First-principles data

| Compound | Space group | Case | Method | Lowest optical phonon at the zone centre (negative if imaginary) [cm⁻¹] | Mean electronic relative permittivity | Long-wavelength refractive index (mean over directions) |
|---|---|---|---|---|---|---|
| CuAgGa2Br8 | C2 | at 3 GPa | DFT-PBEsol | 32.21 | 4.585 | 2.141 |